{"formula": "Fe2Al3Ga", "sg": "C2", "case": "+1% biaxial strain in the (001) plane, other dimensions held", "xc": "r²SCAN", "lowest zone-centre optic mode frequency (negative when imaginary) [cm-1]": 110.2}
{"formula": "TeAsBr", "sg": "P63mc", "xc": "r²SCAN+D3(BJ)", "lowest zone-centre optic mode frequency (negative when imaginary) [cm-1]": 22.45}
{"formula": "Nb1 Ta3 W4", "sg": "P4/mmm, #123", "xc": "HSE", "lowest zone-centre optic mode frequency (negative when imaginary) [cm-1]": 43.44}
{"formula": "WRuCo2", "sg": "P4/mmm", "xc": "BEEF-vdW", "lowest zone-centre optic mode frequency (negative when imaginary) [cm-1]": 125.7}